Calculated properties

formula & symmetry & system & theory & result \\
\hline
Mn4Fe2Ga3 & I4/mmm & - & r2SCAN & density 7.36 g/cm³; energy above competing phases 67 meV/atom; cohesive energy 3.53 eV/atom; states at Fermi level 0.52 per eV per atom \\
spinel MgSc$_{2}$Se$_{4}$ & - & - & r2SCAN & electronic permittivity by r2SCAN 6.61 \\
Y2ZrO5 & C2/c & - & r²SCAN, harmonic & lowest optical phonon at Γ (negative if imaginary) by r2SCAN 53 cm⁻¹; highest phonon at Γ without the LO shift by r2SCAN 736 cm⁻¹; lowest phonon among the waves that double the cell (negative if imaginary) by r2SCAN -89 cm⁻¹; most imaginary phonon (negative, or 0 if there is none) by r2SCAN -89 cm⁻¹; top of the phonon spectrum by r2SCAN 741 cm⁻¹ \\
PbGe$_{3}$ & No. 115 & wavelength: 1000, thickness: 10 & r²SCAN+rVV10, from the optical spectrum & plasma energy of the free electrons 1.76 eV \\
NaPb$_{4}$S$_{5}$ & No. 87 & - & G0W0@r²SCAN & narrowing of the bands at the Fermi level by G0W0 from r2SCAN -2 %; occupied bandwidth by G0W0 from r2SCAN 4.85 eV; quasiparticle weight Z at the Fermi level by G0W0 from r2SCAN 0.676 \\
As$_{2}$Te$_{2}$Se & No. 166 & - & r²SCAN's bands fitted to HSE06's (with spin-orbit coupling) & band gap of the bands used, in HSE06 with spin-orbit coupling 0.64 eV \\
Cd$_{3}$Te$_{2}$Se & No. 9 & temperature: 300 & PBEsol & lattice thermal conductivity in its best direction at 300 K by the Boltzmann equation in PBEsol 4.25 W/(m K); mean lattice thermal conductivity with one isotope of each element at 300 K by the Boltzmann equation in PBEsol 4.09 W/(m K); share of the heat-carrying phonons' scattering that is by four-phonon collisions at 300 K by the Boltzmann equation in PBEsol 27.6 %; free path beyond which half of the heat is carried at 300 K by the Boltzmann equation in PBEsol 236.5 nm; lattice thermal conductivity along a at 300 K by the Boltzmann equation in PBEsol 4.21 W/(m K); lattice thermal conductivity along b at 300 K by the Boltzmann equation in PBEsol 3.81 W/(m K) \\
CaPtO$_{3}$ & No. 63 & - & BSE on r²SCAN & linear dichroism of the O K edge 5.74 Mb; depth of the O K edge's first peak under the conduction band by the Bethe-Salpeter equation 1.3 eV \\